Computed values

HSE06 hybrid DFT run on Pd3Au3Cu3InSn2 (space group #2) finished: energy of formation = -0.3 eV/atom
r²SCAN-L run on Ca2Rh3Sb (space group R-3m) finished: energy of formation = -0.7 eV/atom
r2SCAN meta-GGA run on HfTi2Ir9 (space group P-3m1) finished: energy of formation = -0.8 eV/atom
r2SCAN meta-GGA run on Hg4CdS3Se2 (space group #107) finished: energy of formation = -0.2 eV/atom
DFT (PBEsol) run on Sc4CSe3 (space group #65) finished: energy of formation = -1.5 eV/atom
rSCAN run on Rb2HgGeSe4 (space group I-42m) finished: energy of formation = -0.8 eV/atom
HSE06 hybrid DFT run on Hf3Ti3Mo2Ga4 (space group #12) finished: energy of formation = -0.4 eV/atom
OFR2 run on Zr3SiSe (space group #63) finished: energy of formation = -0.9 eV/atom
r²SCAN+SOC run on BaPtZn3 (space group #107) finished: energy of formation = -0.4 eV/atom
SevenNet-0 (machine-learned potential) run on Eu3InO (space group #221) finished: energy of formation = -1.4 eV/atom
DFT (PBEsol) run on SnVGe2 (space group Pmc21) finished: energy of formation = 0.2 eV/atom
HSE06 hybrid DFT run on NaCd2InSe2S2 (space group Fmm2) finished: energy of formation = -0.8 eV/atom
PET-OMAD-S (machine-learned potential) run on hexagonal Li3Sb (space group P63/mmc) finished: energy of formation = -0.6 eV/atom
rVV10 run on Ge5S2Se6Te2 (space group #156) finished: energy of formation = -0.1 eV/atom
MACE-MPA-0 (machine-learned potential) run on Na2Tl3Br5 (space group #12) finished: energy of formation = -1.3 eV/atom
r²SCAN+D3(BJ)-ATM run on Al5N2As3 (space group #119) finished: energy of formation = -0.7 eV/atom